Simulation summary

PBEsol run on TaSi2C3 (P3m1) (remark: without LO-TO splitting) finished: highest optical phonon frequency at Γ = 785 cm⁻¹
PET-OMAD-S (machine-learned potential) run on ZrSnO4 (P21/c) (remark: without LO-TO splitting) finished: highest optical phonon frequency at Γ = 733 cm⁻¹
r²SCAN run on La2Co4Ge3As (Amm2), on the lattice of La2Co4Sb3As (remark: without LO-TO splitting) finished: highest optical phonon frequency at Γ = 231 cm⁻¹
PET-OMAD-S (machine-learned potential) run on HfSn2GeO8 (Cmmm) (remark: without LO-TO splitting) finished: highest optical phonon frequency at Γ = 768 cm⁻¹
r²SCAN run on MgHg4SeTe4 (Imm2), at 2 GPa (remark: without LO-TO splitting) finished: highest optical phonon frequency at Γ = 288 cm⁻¹
BLYP run on Ge3Si (Pmma) (remark: without LO-TO splitting) finished: highest optical phonon frequency at Γ = 363 cm⁻¹
MACE-MPA-0 (machine-learned potential) run on Pd2AuGaSn (P3m1) (remark: without LO-TO splitting) finished: highest optical phonon frequency at Γ = 188 cm⁻¹
PET-OMAD-S (machine-learned potential) run on Ti4PtZn (Cmmm), on the lattice of Hf4PtZn (remark: without LO-TO splitting) finished: highest optical phonon frequency at Γ = 228 cm⁻¹
PET-MAD-S 1.6+D3(BJ) (machine-learned potential) run on CsK2Cl3 (P-3m1), at the lattice parameters of CsK2Br3 (remark: without LO-TO splitting) finished: highest optical phonon frequency at Γ = 153 cm⁻¹
PBEsol run on Ca2OTe (I-42d), on the lattice of Cd2OTe (remark: without LO-TO splitting) finished: highest optical phonon frequency at Γ = 512 cm⁻¹
HSE06 run on BaPt4Cd (F-43m), biaxially strained by +2% in the (001) plane (remark: without LO-TO splitting) finished: highest optical phonon frequency at Γ = 190 cm⁻¹
PBEsol run on TaRe3 (P4/nmm) (remark: without LO-TO splitting) finished: highest optical phonon frequency at Γ = 192 cm⁻¹
GAM run on Ga3AlAs3Sb (R3m), +3.6% shear, axes [0001] and [1-100] (remark: doubtful: the pseudopotential, basis or grid may have caused an error; without LO-TO splitting) finished: highest optical phonon frequency at Γ = 317 cm⁻¹
PBEsol run on Pt4Si3Ge (Pm) (remark: without LO-TO splitting) finished: highest optical phonon frequency at Γ = 398 cm⁻¹
PBEsol run on NbTiZnIn (P4mm) (remark: without LO-TO splitting) finished: highest optical phonon frequency at Γ = 249 cm⁻¹
PET-OMAD-S (machine-learned potential) run on HfSi5C6 (R3) (remark: without LO-TO splitting) finished: highest optical phonon frequency at Γ = 847 cm⁻¹
PBEsol run on SrHfV2O8 (C2/m), uniaxial strain ∥ [001]: -1.5% (remark: without LO-TO splitting) finished: highest optical phonon frequency at Γ = 963 cm⁻¹
PBEsol run on Pb2Ge3 (R3m) (remark: without LO-TO splitting) finished: highest optical phonon frequency at Γ = 233 cm⁻¹
HISS run on C15 NbCr2 (remark: without LO-TO splitting) finished: highest optical phonon frequency at Γ = 419 cm⁻¹
PBEsol run on YPt3P (P4mm), ε_biax = -3% in the (001) plane, all other strains zero (remark: without LO-TO splitting) finished: highest optical phonon frequency at Γ = 494 cm⁻¹
HSE06 run on GaAlB2P4 (Amm2), biaxially strained by -1% in the (001) plane (remark: without LO-TO splitting) finished: highest optical phonon frequency at Γ = 706 cm⁻¹
PET-OMAD-S (machine-learned potential) run on TiRhCu2 (I4/mmm) (remark: without LO-TO splitting) finished: highest optical phonon frequency at Γ = 252 cm⁻¹
PET-OMAD-S (machine-learned potential) run on NaLuRuH6 (F-43m) (remark: without LO-TO splitting) finished: highest optical phonon frequency at Γ = 1861 cm⁻¹
r²SCAN run on Cr5Pt (Cmmm) (remark: doubtful; without LO-TO splitting) finished: highest optical phonon frequency at Γ = 278 cm⁻¹
PET-OMAD-S (machine-learned potential) run on IrAl7 (Pmmm) (remark: without LO-TO splitting) finished: highest optical phonon frequency at Γ = 411 cm⁻¹
PBEsol run on Ba2Cu3S5 (Cmmm), ε_biax = +3% in the (001) plane, all other strains zero (remark: without LO-TO splitting) finished: highest optical phonon frequency at Γ = 333 cm⁻¹
r²SCAN run on TaRuCo (P6_3/mmc), uniaxial strain ∥ [0001]: -3% (remark: without LO-TO splitting) finished: highest optical phonon frequency at Γ = 301 cm⁻¹
HSE06 run on BaPt2Li4 (I4/mmm) (remark: without LO-TO splitting) finished: highest optical phonon frequency at Γ = 423 cm⁻¹
r²SCAN run on ScIrGa2 (Cmcm), uniaxial strain ∥ [010]: +1.5% (remark: without LO-TO splitting) finished: highest optical phonon frequency at Γ = 236 cm⁻¹
r²SCAN run on KScS2 (P-3m1) (remark: without LO-TO splitting) finished: highest optical phonon frequency at Γ = 343 cm⁻¹
PET-OMAD-S (machine-learned potential) run on CdHg2Cu2Te5 (R3m) (remark: without LO-TO splitting) finished: highest optical phonon frequency at Γ = 170 cm⁻¹
SevenNet-l3i5 (machine-learned potential) run on Ni2SnIn (P4/mmm) (remark: without LO-TO splitting) finished: highest optical phonon frequency at Γ = 159 cm⁻¹